Simulation summary

Formula	Space group	System	Theory	Remark	Result
HfO2	Pca21	Mg on Hf's site, in its lowest form at each charge	HSE06	not checked against measurements	relaxation volume in charge state -2 with the Fermi level at the valence band maximum 2.5 Å³; relaxation volume in charge state -2 with the Fermi level at the conduction band minimum -0.3 Å³; formation energy shift per percent of tensile biaxial (001) strain, q = -2, at E_F = E_V -24 meV/%; first derivative of the defect formation energy with respect to tensile strain, [100] uniaxial stress, q = -2, Fermi level pinned at the top of the valence band 28 meV/%
diffusion of the Ti vacancy along the (011) twin boundary in C54 TiSi2	-	with a the shortest axis and c the longest	PBEsol	not checked against measurements	defect formation energy at the boundary minus that of the same defect in bulk TiSi2 -0.34 eV
amorphous InGaZnO4	-	O atom (bonded to 1 In, 1 Ga and 1 Zn; to 1 In, 2 Ga and 1 Zn without the defect; 2.63 Å from the defect) at an O vacancy holding one H (charge +1; as H on metal; the missing O was bonded to 1 In, 1 Ga and 1 Zn; nearest metals Zn at 2.0 Å, Ga at 2.0 Å, In at 2.5 Å, Ga at 2.7 Å and Ga at 3.1 Å)	r²SCAN	such values missed their lab check; a learned potential made the glass; the sign means little, as η is near 1	electric quadrupole coupling constant C_Q of the O-17 nucleus -3.53 MHz; electric field gradient asymmetry parameter 0.92
Ag_4/α-Al2O3(0001) (clean surface)	-	unreacted with the surface	r²SCAN+rVV10	this method missed its lab check; the flat form isn't level	energy of the heaped or upright form less the flat-lying form 0.50 eV
B2 NiAl	Pm-3m	Re on Ni's site	r²SCAN	not checked against measurements	trace of the relaxation volume tensor 6.2 Å³; slope of the defect formation energy versus biaxial strain in the (001) plane (tensile positive) -49 meV/%; ∂E_form/∂ε for [100] uniaxial loading with free lateral relaxation, tensile strain positive -15 meV/%
gas-phase dissociative ionization e⁻ + EtCOMe → CH3CH2C(O)CH2 + H⁺ + 2 e⁻	-	parent molecule: 2-butanone	PBE0-D3(BJ)//ωB97X-D3(BJ)	-	thermodynamic threshold energy at 0 K 17.57 eV
methylated amorphous SiO2 (a model of SiOCH), with 2.8 Si-CH3 and 1.4 OH per nm²	-	tris(acetylacetonato)iridium adsorbed on a full inhibitor layer of (dimethylamino)trimethylsilane (bound by SiMe3(NMe2) + H* → SiC3H9* + C2H7N; 0.7 per nm²), 1.45 nm² cell	transition-state theory on optB88-vdW//r²SCAN+rVV10	not checked against measurements; crowded by its periodic images; one patch of a glass that a learned potential made; the slab may have a lower form; with estimated vibrations	E_a(molecular desorption, 250 °C) in the Arrhenius rate law 1.32 eV; log10 of the first-order rate constant for molecular desorption in s⁻¹ at 150 °C 3.2; log10 of the first-order rate constant for molecular desorption in s⁻¹ at 250 °C 6.2; log10 of the first-order rate constant for molecular desorption in s⁻¹ at 350 °C 8.2
the gas-phase dissociative electron attachment e⁻ + WO(OMe) → W(OMe)⁻ + O	-	-	r²SCAN-D4//ωB97X-D3(BJ)	not checked against measurements	thermodynamic threshold energy at 0 K 7.26 eV
Ga2O3 in the amorphous phase	-	O atom (bonded to 3 Ga; 2.73 Å from the defect) at interstitial H (charge +1; as a hydroxyl; nearest metals Ga at 2.3 Å, Ga at 2.4 Å, Ga at 2.4 Å, Ga at 2.8 Å and Ga at 3.0 Å)	r²SCAN	not checked against measurements; a learned potential made the glass; without the cell's charged background, about 0.2 eV higher per unit of positive charge; with the core hole its sign may differ	O 1s binding energy shift in the initial-state approximation, relative to the O mean in the pristine film -0.47 eV; initial-state O 1s core-level binding energy shift relative to the same atom in the defect-free structure 0.12 eV
otherwise hydrogen-terminated Si(001) 2x1 surface with rebonded SB-type steps	-	reaction GeH3SiH3(g) → GeH3* + SiH3* (dissociative adsorption) at two neighbouring rebonded atoms at a step's foot (bare Si and bare Si), 4.73 nm² cell	RPBE//r²SCAN+rVV10	not checked against measurements; other bonds change too; the product isn't quite the equation's	E_rxn (product vs. separated reactants) -0.79 eV
SiO2 on Si0.75Ge0.25(001) coherently strained to Si	-	Si dangling bond (backed by two Si and one Ge, a centre of the Pb family) near the interface, 0.9 Å into the Si0.75Ge0.25 from interface 1, total charge 0, reaction: Si• + NH3 → Si-NH2 + H	LC-ωPBE	one path at one site in one model; the bonds that change differ from those named; the released atom ends up bonded, not free; may include a change elsewhere in the stack; the products have a lower arrangement; not checked against measurements	reverse activation energy 0.81 eV
adlayer of cod on Al/Ir-terminated IrAl(110)	-	1.02 nm² cell, cod: 1,5-cyclooctadiene	rev-vdW-DF2	not checked against measurements; a forced packing, past saturation	mean adsorption energy per adsorbate at 3.9 per nm² (negative values mean binding) -0.73 eV